Relaxed structures from a DFT study of ZrCp(NMe2)3 adsorbed on aminated monoclinic HfO2(001), with 3.8 bridging NH2 and 3.8 bridging OH per nm²

They can include metastable forms and reference structures, such as a clean host or a free molecule. Learned potentials proposed many of the starting structures, and made any amorphous part.

A slab (C11H47Hf32N11O64Zr), relaxed in r2SCAN+rVV10 with the first 40 atoms held:
166
Lattice="10.179 0 0 0 10.3684 0 0 0 36" pbc="T T F"
H 4.284 1.05 5.001
H 9.373 1.047 5
H 4.287 6.232 5
H 9.374 6.232 5.001
H 3.098 2.048 5.49
H 8.188 2.046 5.488
H 3.101 7.231 5.486
H 8.187 7.23 5.488
N 3.767 1.36 5.815
N 8.857 1.359 5.814
N 3.769 6.543 5.813
N 8.856 6.543 5.814
O 4.429 3.962 6.258
O 9.518 3.962 6.258
O 4.428 9.146 6.258
O 9.518 9.146 6.258
H 0.518 0.019 6.366
H 5.608 0.019 6.365
H 0.519 5.203 6.365
H 5.607 5.203 6.369
O 1.145 0.739 6.639
O 6.234 0.739 6.64
O 1.146 5.925 6.638
O 6.234 5.923 6.642
Hf 2.993 4.974 7.156
Hf 8.082 4.974 7.157
Hf 2.992 10.159 7.157
Hf 8.082 10.158 7.157
Hf 5.071 2.413 7.383
Hf 10.161 2.412 7.382
Hf 5.071 7.597 7.383
Hf 10.16 7.596 7.383
O 1.775 3.385 7.637
O 6.864 3.384 7.637
O 1.775 8.568 7.637
O 6.864 8.569 7.637
O 3.574 1.24 8.471
O 8.664 1.239 8.471
O 3.574 6.424 8.47
O 8.663 6.423 8.471
O 4.038 3.898 8.774
O 9.129 3.897 8.773
O 4.038 9.082 8.775
O 9.127 9.081 8.775
O 0.783 1.689 9.327
O 5.872 1.69 9.329
O 0.782 6.873 9.327
O 5.871 6.875 9.329
Hf 2.464 2.776 9.657
Hf 7.554 2.776 9.656
Hf 2.463 7.96 9.657
Hf 7.553 7.96 9.658
Hf 4.698 0.223 10.111
Hf 9.788 0.222 10.11
Hf 4.697 5.408 10.11
Hf 9.787 5.407 10.11
O 1.319 4.3 10.369
O 6.41 4.301 10.366
O 1.319 9.482 10.371
O 6.409 9.482 10.372
O 3.128 1.333 11.048
O 8.217 1.332 11.047
O 3.127 6.518 11.046
O 8.217 6.517 11.047
O 3.624 3.84 11.331
O 8.715 3.839 11.326
O 3.625 9.024 11.333
O 8.714 9.024 11.334
O 0.341 0.869 12.013
O 5.429 0.868 12.015
O 0.339 6.054 12.015
O 5.428 6.054 12.016
Hf 2.056 4.949 12.268
Hf 7.145 4.949 12.265
Hf 2.056 10.133 12.271
Hf 7.147 10.134 12.271
Hf 4.286 2.4 12.721
Hf 9.379 2.403 12.718
Hf 4.288 7.588 12.723
Hf 9.376 7.587 12.724
O 0.895 3.466 13.032
O 5.984 3.461 13.024
O 0.892 8.652 13.037
O 5.982 8.654 13.039
O 2.707 1.276 13.614
O 7.803 1.278 13.612
O 2.71 6.462 13.61
O 7.795 6.463 13.612
O 3.188 3.938 13.903
O 8.279 3.941 13.888
O 3.187 9.124 13.905
O 8.278 9.127 13.907
O 10.054 1.819 14.748
O 4.962 1.815 14.752
O 4.959 7.008 14.758
O 10.048 7.003 14.756
Hf 1.679 2.757 14.989
Hf 6.772 2.753 14.976
Hf 1.677 7.943 14.989
Hf 6.769 7.945 14.989
Hf 3.754 0.212 15.232
Hf 8.844 0.217 15.235
Hf 3.753 5.399 15.222
Hf 8.834 5.394 15.22
O 0.524 4.46 15.681
O 5.617 4.454 15.661
O 0.529 9.637 15.694
O 5.616 9.636 15.703
H 1.154 5.187 15.947
H 6.238 5.168 15.967
H 1.148 10.352 15.998
H 6.239 10.357 15.992
O 2.325 1.23 16.144
O 7.399 1.22 16.139
O 2.308 6.403 16.135
O 7.397 6.406 16.14
N 8.063 3.819 16.535
N 2.978 3.832 16.562
N 2.982 9.003 16.563
N 8.077 9 16.561
H 3.629 3.129 16.894
H 8.713 3.111 16.859
H 3.646 8.308 16.884
H 8.761 8.327 16.886
H 7.529 4.103 17.355
H 2.479 4.17 17.377
H 2.457 9.3 17.378
H 7.556 9.301 17.377
H 10.018 1.417 17.643
H 5.507 2.836 17.944
H 0.191 5.122 18.048
H 5.232 5.313 18.11
H 0.558 2.946 18.171
H 8.138 6.543 18.422
C 0.165 1.995 18.53
H 8.34 0.322 19.02
H 1.001 1.421 18.961
C 5.763 2.856 19.015
C 9.972 5.433 19.004
H 6.416 1.997 19.195
C 5.529 5.227 19.168
C 8.801 6.197 19.204
N 6.411 4.103 19.386
N 9.26 2.175 19.462
H 6.004 6.163 19.461
H 4.831 2.701 19.582
H 4.599 5.12 19.75
C 8.763 0.872 19.875
Zr 8.3 3.871 20.21
H 9.57 0.249 20.292
C 0.342 5.122 20.271
H 1.231 4.535 20.452
H 7.988 0.97 20.639
C 8.625 6.362 20.599
H 7.813 6.885 21.082
C 9.688 5.699 21.26
N 7.736 3.206 22.077
H 5.718 3.751 22.081
H 9.831 5.637 22.328
H 9.713 2.577 22.418
C 6.483 3.39 22.77
C 8.77 2.708 22.96
H 6.128 2.445 23.211
H 8.5 1.729 23.384
H 6.569 4.113 23.597
H 8.959 3.388 23.806

A slab (C11H47Hf32N11O64Zr), relaxed in r2SCAN+rVV10 with the first 40 atoms held:
166
Lattice="10.179 0 0 0 10.3684 0 0 0 36" pbc="T T F"
H 4.284 1.05 5.001
H 9.373 1.047 5
H 4.287 6.232 5
H 9.374 6.232 5.001
H 3.098 2.048 5.49
H 8.188 2.046 5.488
H 3.101 7.231 5.486
H 8.187 7.23 5.488
N 3.767 1.36 5.815
N 8.857 1.359 5.814
N 3.769 6.543 5.813
N 8.856 6.543 5.814
O 4.429 3.962 6.258
O 9.518 3.962 6.258
O 4.428 9.146 6.258
O 9.518 9.146 6.258
H 0.518 0.019 6.366
H 5.608 0.019 6.365
H 0.519 5.203 6.365
H 5.607 5.203 6.369
O 1.145 0.739 6.639
O 6.234 0.739 6.64
O 1.146 5.925 6.638
O 6.234 5.923 6.642
Hf 2.993 4.974 7.156
Hf 8.082 4.974 7.157
Hf 2.992 10.159 7.157
Hf 8.082 10.158 7.157
Hf 5.071 2.413 7.383
Hf 10.161 2.412 7.382
Hf 5.071 7.597 7.383
Hf 10.16 7.596 7.383
O 1.775 3.385 7.637
O 6.864 3.384 7.637
O 1.775 8.568 7.637
O 6.864 8.569 7.637
O 3.574 1.24 8.471
O 8.664 1.239 8.471
O 3.574 6.424 8.47
O 8.663 6.423 8.471
O 4.038 3.898 8.775
O 9.127 3.897 8.775
O 4.038 9.082 8.775
O 9.128 9.081 8.773
O 0.783 1.69 9.327
O 5.871 1.69 9.327
O 0.782 6.873 9.328
O 5.871 6.874 9.328
Hf 2.463 2.776 9.657
Hf 7.552 2.776 9.657
Hf 2.463 7.96 9.657
Hf 7.553 7.96 9.656
Hf 4.696 0.224 10.111
Hf 9.787 0.223 10.109
Hf 4.697 5.408 10.111
Hf 9.787 5.407 10.11
O 1.319 4.299 10.37
O 6.408 4.299 10.371
O 1.319 9.484 10.369
O 6.407 9.483 10.369
O 3.126 1.334 11.048
O 8.217 1.333 11.044
O 3.127 6.518 11.047
O 8.216 6.517 11.046
O 3.624 3.841 11.333
O 8.713 3.84 11.332
O 3.623 9.025 11.332
O 8.713 9.023 11.327
O 0.337 0.869 12.015
O 5.429 0.873 12.013
O 0.338 6.052 12.014
O 5.43 6.057 12.014
Hf 2.055 4.948 12.271
Hf 7.146 4.952 12.271
Hf 2.054 10.132 12.27
Hf 7.147 10.137 12.266
Hf 4.284 2.401 12.722
Hf 9.378 2.405 12.721
Hf 4.283 7.585 12.723
Hf 9.376 7.587 12.719
O 0.895 3.464 13.033
O 5.98 3.469 13.035
O 0.893 8.647 13.031
O 5.976 8.658 13.036
O 2.705 1.276 13.613
O 7.8 1.283 13.607
O 2.705 6.46 13.613
O 7.799 6.466 13.612
O 3.186 3.938 13.906
O 8.278 3.947 13.905
O 3.184 9.122 13.903
O 8.277 9.13 13.892
O 4.958 1.814 14.75
O 10.05 1.82 14.755
O 4.954 7.002 14.751
O 10.046 7.003 14.755
Hf 1.678 2.754 14.99
Hf 6.763 2.757 14.979
Hf 1.678 7.939 14.988
Hf 6.761 7.949 14.978
Hf 3.749 0.21 15.228
Hf 8.842 0.213 15.223
Hf 3.747 5.396 15.232
Hf 8.835 5.404 15.237
O 0.519 4.445 15.681
O 5.604 4.443 15.697
O 0.529 9.632 15.675
O 5.607 9.633 15.703
H 1.139 5.162 15.983
H 6.229 5.17 15.974
H 1.143 10.351 15.983
H 6.235 10.357 15.979
O 2.315 1.221 16.144
O 7.379 1.211 16.123
O 2.309 6.407 16.143
O 7.363 6.396 16.124
N 8.073 8.997 16.534
N 2.972 3.824 16.566
N 8.066 3.814 16.558
N 2.982 9.008 16.565
H 3.635 3.132 16.896
H 8.748 3.134 16.878
H 3.641 8.316 16.906
H 8.759 8.334 16.88
H 2.45 4.137 17.377
H 7.536 4.095 17.375
H 2.465 9.335 17.374
H 7.6 9.364 17.354
H 10.094 6.317 17.642
H 9.492 1.072 17.699
H 6.558 7.096 18.151
H 8.498 6.045 18.371
H 0.236 10.181 18.535
H 7.326 1.756 18.558
C 9.541 6.247 18.6
C 9.759 0.671 18.697
H 1.501 7.781 18.718
H 5.616 9.552 18.689
H 9.967 5.372 19.12
C 6.387 7.512 19.135
H 0.161 1.465 19.193
N 8.58 0.31 19.449
N 9.689 7.458 19.367
C 5.904 8.809 19.42
C 7.677 1.44 19.55
C 0.921 7.695 19.648
H 8.176 2.303 20.02
H 6.808 1.193 20.162
H 1.359 6.864 20.222
H 1.062 8.608 20.232
Zr 8.359 8.783 20.258
C 6.654 6.867 20.368
H 7.048 5.868 20.488
C 5.883 8.97 20.826
C 6.342 7.765 21.413
H 5.569 9.852 21.365
H 9.304 0.811 22.145
N 9.261 9.09 22.087
H 9.362 7.008 22.358
H 6.444 7.576 22.471
C 9.51 10.325 22.791
C 9.541 7.936 22.912
H 0.38 0.024 23.121
H 0.413 7.921 23.239
H 8.887 0.052 23.695
H 8.918 7.909 23.821

A slab (C11H47Hf32N11O64Zr), relaxed in r2SCAN+rVV10 with the first 40 atoms held:
166
Lattice="10.179 0 0 0 10.3684 0 0 0 36" pbc="T T F"
H 4.284 1.05 5.001
H 9.373 1.047 5
H 4.287 6.232 5
H 9.374 6.232 5.001
H 3.098 2.048 5.49
H 8.188 2.046 5.488
H 3.101 7.231 5.486
H 8.187 7.23 5.488
N 3.767 1.36 5.815
N 8.857 1.359 5.814
N 3.769 6.543 5.813
N 8.856 6.543 5.814
O 4.429 3.962 6.258
O 9.518 3.962 6.258
O 4.428 9.146 6.258
O 9.518 9.146 6.258
H 0.518 0.019 6.366
H 5.608 0.019 6.365
H 0.519 5.203 6.365
H 5.607 5.203 6.369
O 1.145 0.739 6.639
O 6.234 0.739 6.64
O 1.146 5.925 6.638
O 6.234 5.923 6.642
Hf 2.993 4.974 7.156
Hf 8.082 4.974 7.157
Hf 2.992 10.159 7.157
Hf 8.082 10.158 7.157
Hf 5.071 2.413 7.383
Hf 10.161 2.412 7.382
Hf 5.071 7.597 7.383
Hf 10.16 7.596 7.383
O 1.775 3.385 7.637
O 6.864 3.384 7.637
O 1.775 8.568 7.637
O 6.864 8.569 7.637
O 3.574 1.24 8.471
O 8.664 1.239 8.471
O 3.574 6.424 8.47
O 8.663 6.423 8.471
O 4.039 3.898 8.775
O 9.128 3.897 8.775
O 4.038 9.082 8.775
O 9.128 9.081 8.774
O 0.783 1.69 9.327
O 5.872 1.689 9.328
O 0.782 6.873 9.327
O 5.872 6.874 9.328
Hf 2.464 2.776 9.657
Hf 7.553 2.776 9.657
Hf 2.464 7.96 9.656
Hf 7.553 7.96 9.657
Hf 4.698 0.223 10.111
Hf 9.787 0.223 10.109
Hf 4.698 5.407 10.11
Hf 9.787 5.406 10.11
O 1.319 4.298 10.369
O 6.409 4.298 10.371
O 1.321 9.484 10.367
O 6.408 9.482 10.371
O 3.127 1.333 11.047
O 8.217 1.333 11.046
O 3.128 6.517 11.046
O 8.216 6.517 11.048
O 3.624 3.84 11.332
O 8.714 3.839 11.333
O 3.625 9.023 11.332
O 8.714 9.023 11.328
O 0.339 0.869 12.015
O 5.43 0.871 12.015
O 0.34 6.052 12.012
O 5.431 6.055 12.014
Hf 2.057 4.949 12.268
Hf 7.147 4.95 12.271
Hf 2.055 10.131 12.268
Hf 7.148 10.135 12.269
Hf 4.285 2.401 12.721
Hf 9.378 2.403 12.722
Hf 4.29 7.587 12.722
Hf 9.376 7.585 12.719
O 0.894 3.467 13.036
O 5.979 3.47 13.036
O 0.895 8.644 13.026
O 5.982 8.654 13.038
O 2.706 1.275 13.613
O 7.8 1.281 13.61
O 2.712 6.46 13.61
O 7.797 6.464 13.616
O 3.187 3.938 13.904
O 8.277 3.943 13.903
O 3.187 9.121 13.9
O 8.282 9.129 13.896
O 10.054 6.996 14.744
O 4.955 1.818 14.751
O 10.052 1.82 14.755
O 4.962 7 14.757
Hf 1.681 2.756 14.986
Hf 6.764 2.756 14.981
Hf 1.679 7.935 14.979
Hf 6.771 7.946 14.99
Hf 3.752 0.209 15.225
Hf 8.84 0.213 15.23
Hf 3.755 5.395 15.228
Hf 8.839 5.4 15.233
O 0.524 4.446 15.693
O 5.614 4.448 15.703
O 0.531 9.632 15.673
O 5.609 9.636 15.691
H 1.145 5.164 15.989
H 6.238 5.169 15.991
H 1.15 10.345 15.979
H 6.237 10.354 15.984
O 2.321 1.222 16.145
O 7.374 1.213 16.127
O 2.319 6.405 16.138
O 7.396 6.403 16.145
N 8.079 9.004 16.535
N 2.981 3.82 16.564
N 8.075 3.809 16.555
N 2.984 8.998 16.556
H 8.753 8.309 16.837
H 3.643 3.125 16.89
H 8.759 3.128 16.863
H 3.641 8.293 16.867
H 2.455 4.126 17.374
H 7.55 4.089 17.375
H 2.466 9.293 17.376
H 7.607 9.309 17.385
H 0.059 1.376 17.577
H 9.955 6.497 17.594
H 0.623 7.976 18.084
H 8.6 1.155 18.238
H 5.411 8.884 18.248
C 9.651 1.275 18.508
C 0.179 7.052 18.462
H 1.939 0.548 18.71
H 5.924 0.867 18.817
H 6.485 7.608 18.834
H 0.984 6.423 18.872
H 9.765 2.239 19.037
H 8.22 5.582 19.024
C 5.992 8.541 19.117
N 10.131 0.159 19.293
N 9.317 7.33 19.421
N 6.969 9.537 19.51
C 1.356 0.326 19.616
C 6.343 0.453 19.748
C 8.689 6.107 19.869
H 5.273 8.33 19.926
H 7.069 1.183 20.122
H 1.767 9.789 20.069
Zr 8.878 9.177 20.229
H 1.526 1.162 20.316
H 9.414 5.414 20.327
H 5.526 0.387 20.484
H 7.907 6.311 20.605
H 9.734 1.042 22.397
C 0.061 9.242 22.428
H 1.139 9.246 22.363
C 9.404 0.015 22.453
H 9.759 7.07 22.511
C 9.418 8.095 22.513
C 8.066 9.941 22.544
H 7.189 0.201 22.581
H 7.203 7.889 22.65
C 8.075 8.524 22.583

A slab (C11H47Hf32N11O64Zr), relaxed in r2SCAN+rVV10 with the first 40 atoms held:
166
Lattice="10.179 0 0 0 10.3684 0 0 0 36" pbc="T T F"
H 4.284 1.05 5.001
H 9.373 1.047 5
H 4.287 6.232 5
H 9.374 6.232 5.001
H 3.098 2.048 5.49
H 8.188 2.046 5.488
H 3.101 7.231 5.486
H 8.187 7.23 5.488
N 3.767 1.36 5.815
N 8.857 1.359 5.814
N 3.769 6.543 5.813
N 8.856 6.543 5.814
O 4.429 3.962 6.258
O 9.518 3.962 6.258
O 4.428 9.146 6.258
O 9.518 9.146 6.258
H 0.518 0.019 6.366
H 5.608 0.019 6.365
H 0.519 5.203 6.365
H 5.607 5.203 6.369
O 1.145 0.739 6.639
O 6.234 0.739 6.64
O 1.146 5.925 6.638
O 6.234 5.923 6.642
Hf 2.993 4.974 7.156
Hf 8.082 4.974 7.157
Hf 2.992 10.159 7.157
Hf 8.082 10.158 7.157
Hf 5.071 2.413 7.383
Hf 10.161 2.412 7.382
Hf 5.071 7.597 7.383
Hf 10.16 7.596 7.383
O 1.775 3.385 7.637
O 6.864 3.384 7.637
O 1.775 8.568 7.637
O 6.864 8.569 7.637
O 3.574 1.24 8.471
O 8.664 1.239 8.471
O 3.574 6.424 8.47
O 8.663 6.423 8.471
O 4.039 3.898 8.775
O 9.128 3.897 8.775
O 4.038 9.082 8.775
O 9.128 9.081 8.774
O 0.783 1.69 9.328
O 5.872 1.689 9.327
O 0.782 6.874 9.328
O 5.872 6.874 9.328
Hf 2.464 2.776 9.657
Hf 7.553 2.776 9.657
Hf 2.464 7.96 9.657
Hf 7.554 7.96 9.657
Hf 4.697 0.223 10.11
Hf 9.788 0.222 10.109
Hf 4.699 5.407 10.111
Hf 9.788 5.406 10.11
O 1.321 4.299 10.369
O 6.41 4.299 10.371
O 1.321 9.484 10.368
O 6.408 9.482 10.37
O 3.127 1.333 11.048
O 8.218 1.332 11.045
O 3.128 6.517 11.047
O 8.217 6.516 11.047
O 3.625 3.839 11.333
O 8.714 3.839 11.333
O 3.625 9.023 11.332
O 8.714 9.022 11.328
O 0.338 0.866 12.016
O 5.431 0.871 12.013
O 0.339 6.05 12.015
O 5.432 6.055 12.015
Hf 2.057 4.947 12.27
Hf 7.148 4.95 12.271
Hf 2.055 10.131 12.27
Hf 7.148 10.135 12.267
Hf 4.287 2.4 12.722
Hf 9.38 2.403 12.721
Hf 4.286 7.584 12.722
Hf 9.377 7.585 12.72
O 0.898 3.461 13.031
O 5.983 3.467 13.035
O 0.896 8.643 13.029
O 5.978 8.657 13.038
O 2.709 1.274 13.612
O 7.802 1.281 13.609
O 2.708 6.458 13.613
O 7.801 6.464 13.614
O 3.189 3.937 13.905
O 8.281 3.945 13.907
O 3.187 9.12 13.903
O 8.279 9.127 13.893
O 4.961 1.812 14.75
O 10.052 1.818 14.754
O 4.958 7 14.753
O 10.05 7.001 14.755
Hf 1.682 2.751 14.988
Hf 6.767 2.755 14.981
Hf 1.681 7.937 14.986
Hf 6.764 7.947 14.982
Hf 3.753 0.208 15.227
Hf 8.845 0.211 15.224
Hf 3.751 5.394 15.231
Hf 8.838 5.402 15.238
O 0.523 4.442 15.678
O 5.608 4.442 15.697
O 0.533 9.63 15.67
O 5.611 9.632 15.706
H 1.143 5.157 15.98
H 6.232 5.168 15.974
H 1.147 10.349 15.979
H 6.239 10.355 15.983
O 2.318 1.218 16.143
O 7.384 1.209 16.126
O 2.313 6.406 16.142
O 7.367 6.394 16.128
N 8.078 8.995 16.537
N 2.975 3.821 16.565
N 8.07 3.812 16.56
N 2.985 9.006 16.564
H 3.637 3.128 16.895
H 8.75 3.131 16.88
H 3.643 8.314 16.906
H 8.767 8.33 16.876
H 2.452 4.133 17.375
H 7.538 4.093 17.376
H 2.468 9.335 17.372
H 7.61 9.358 17.362
H 10.158 6.308 17.595
H 9.545 1.043 17.691
H 6.625 7.067 18.209
H 8.574 6.039 18.354
H 0.306 10.162 18.524
H 7.38 1.716 18.574
C 9.623 6.23 18.562
C 9.824 0.648 18.688
H 1.605 7.717 18.654
H 5.685 9.508 18.807
H 10.052 5.345 19.062
H 0.224 1.448 19.176
C 6.489 7.47 19.205
N 9.8 7.432 19.337
N 8.655 0.28 19.453
C 6.005 8.76 19.52
C 7.745 1.403 19.563
C 1.04 7.646 19.595
H 8.243 2.269 20.026
H 6.884 1.149 20.184
H 1.474 6.81 20.165
H 1.205 8.56 20.172
Zr 8.486 8.749 20.266
C 6.808 6.816 20.421
H 7.217 5.821 20.516
C 6.034 8.908 20.927
C 6.527 7.702 21.485
H 5.732 9.782 21.485
H 9.45 0.793 22.115
N 9.443 9.071 22.065
H 9.588 6.993 22.341
H 6.67 7.504 22.537
C 9.677 10.313 22.763
C 9.762 7.925 22.889
H 0.549 0.032 23.082
H 0.64 7.931 23.193
H 9.061 0.032 23.673
H 9.158 7.891 23.81

A slab (C11H47Hf32N11O64Zr), relaxed in r2SCAN+rVV10 with the first 40 atoms held:
166
Lattice="10.179 0 0 0 10.3684 0 0 0 36" pbc="T T F"
H 4.284 1.05 5.001
H 9.373 1.047 5
H 4.287 6.232 5
H 9.374 6.232 5.001
H 3.098 2.048 5.49
H 8.188 2.046 5.488
H 3.101 7.231 5.486
H 8.187 7.23 5.488
N 3.767 1.36 5.815
N 8.857 1.359 5.814
N 3.769 6.543 5.813
N 8.856 6.543 5.814
O 4.429 3.962 6.258
O 9.518 3.962 6.258
O 4.428 9.146 6.258
O 9.518 9.146 6.258
H 0.518 0.019 6.366
H 5.608 0.019 6.365
H 0.519 5.203 6.365
H 5.607 5.203 6.369
O 1.145 0.739 6.639
O 6.234 0.739 6.64
O 1.146 5.925 6.638
O 6.234 5.923 6.642
Hf 2.993 4.974 7.156
Hf 8.082 4.974 7.157
Hf 2.992 10.159 7.157
Hf 8.082 10.158 7.157
Hf 5.071 2.413 7.383
Hf 10.161 2.412 7.382
Hf 5.071 7.597 7.383
Hf 10.16 7.596 7.383
O 1.775 3.385 7.637
O 6.864 3.384 7.637
O 1.775 8.568 7.637
O 6.864 8.569 7.637
O 3.574 1.24 8.471
O 8.664 1.239 8.471
O 3.574 6.424 8.47
O 8.663 6.423 8.471
O 4.039 3.897 8.774
O 9.128 3.897 8.774
O 4.038 9.082 8.775
O 9.128 9.081 8.775
O 0.783 1.69 9.328
O 5.872 1.689 9.327
O 0.782 6.875 9.328
O 5.872 6.874 9.328
Hf 2.465 2.776 9.657
Hf 7.553 2.776 9.656
Hf 2.464 7.96 9.657
Hf 7.553 7.96 9.657
Hf 4.697 0.223 10.11
Hf 9.787 0.223 10.111
Hf 4.698 5.407 10.111
Hf 9.787 5.406 10.109
O 1.321 4.301 10.367
O 6.408 4.298 10.371
O 1.319 9.483 10.37
O 6.408 9.482 10.371
O 3.128 1.333 11.047
O 8.217 1.333 11.047
O 3.127 6.517 11.047
O 8.218 6.517 11.046
O 3.626 3.839 11.331
O 8.714 3.839 11.328
O 3.624 9.024 11.333
O 8.714 9.023 11.331
O 0.338 0.867 12.016
O 5.432 0.873 12.013
O 0.339 6.052 12.015
O 5.431 6.056 12.014
Hf 2.057 4.949 12.268
Hf 7.148 4.952 12.269
Hf 2.056 10.133 12.27
Hf 7.146 10.134 12.269
Hf 4.29 2.402 12.723
Hf 9.375 2.404 12.719
Hf 4.285 7.585 12.722
Hf 9.379 7.587 12.721
O 0.897 3.458 13.025
O 5.982 3.47 13.039
O 0.895 8.651 13.035
O 5.977 8.656 13.037
O 2.711 1.276 13.612
O 7.799 1.279 13.612
O 2.707 6.46 13.613
O 7.8 6.468 13.611
O 3.189 3.939 13.899
O 8.282 3.948 13.895
O 3.187 9.123 13.906
O 8.276 9.125 13.899
O 4.962 1.815 14.757
O 10.049 1.818 14.757
O 4.956 7 14.75
O 10.052 7.009 14.755
Hf 1.68 2.754 14.976
Hf 6.772 2.76 14.986
Hf 1.682 7.941 14.99
Hf 6.761 7.942 14.985
Hf 3.751 0.212 15.233
Hf 8.842 0.208 15.224
Hf 3.755 5.392 15.228
Hf 8.836 5.407 15.232
O 0.531 4.449 15.668
O 5.613 4.446 15.7
O 0.525 9.636 15.689
O 5.609 9.631 15.705
H 1.149 5.161 15.978
H 6.24 5.164 15.994
H 1.142 10.353 15.994
H 6.235 10.351 15.99
O 2.312 1.225 16.14
O 7.395 1.212 16.136
O 2.323 6.407 16.143
O 7.37 6.399 16.128
N 8.096 3.809 16.525
N 2.98 3.812 16.556
N 2.975 9.008 16.568
N 8.078 8.997 16.553
H 8.821 3.141 16.764
H 3.643 3.113 16.871
H 3.636 8.316 16.898
H 8.764 8.316 16.859
H 7.641 4.043 17.406
H 2.459 4.106 17.374
H 2.448 9.318 17.377
H 7.569 9.286 17.381
H 10.089 6.418 17.557
H 8.496 1.368 18.141
H 0.864 2.266 18.169
H 5.516 3.402 18.212
H 8.51 6.251 18.356
C 9.576 6.385 18.54
H 1.896 5.664 18.616
H 6.475 2.027 18.772
C 9.121 1.505 19.014
C 0.268 1.993 19.03
H 6.085 5.675 18.971
H 9.726 7.383 18.985
C 6.041 2.977 19.082
N 10.122 5.339 19.372
N 7.057 3.885 19.566
C 1.365 5.538 19.571
H 5.277 2.78 19.851
C 6.47 5.181 19.877
H 1.81 4.699 20.113
Zr 9.026 3.8 20.218
H 1.564 6.449 20.158
H 7.208 5.853 20.329
C 8.733 1.243 20.353
C 0.69 2.056 20.379
H 5.638 5.087 20.592
H 7.769 0.873 20.672
H 1.657 2.385 20.73
C 9.811 1.583 21.196
H 0.115 6.014 22.113
N 8.855 4.494 22.159
H 9.827 1.513 22.274
H 7.361 3.072 22.563
C 9.653 5.495 22.827
C 7.975 3.814 23.083
H 9.019 6.25 23.318
H 7.288 4.519 23.576
H 0.116 5.061 23.61
H 8.528 3.291 23.882
